Computed values

baddeleyite-type HfO2, P substituting for O (PO), O site type: 3 × Hf at mean 2.08 Å, spin polarization 1 μB at q = +6 and 0 μB at q = +5, metastable minimum used for q = +5 by DD-r²SCAN (remark: it has rearranged away from the named sites; one charge is never the lowest (negative U); an unsure charge correction; one vibration describes it poorly; such values missed their lab check) → Huang-Rhys parameter for charge state +6, from the relaxed geometry of charge state +5 51, effective vibrational energy ħΩ of the charge +6 state along the +6/+5 configuration coordinate 41 meV, Huang-Rhys parameter for charge state +5, from the relaxed geometry of charge state +6 74, effective vibrational energy ħΩ of the charge +5 state along the +6/+5 configuration coordinate 29 meV, full width at half maximum of the emission band at 0 K for electron capture at charge +6 0.44 eV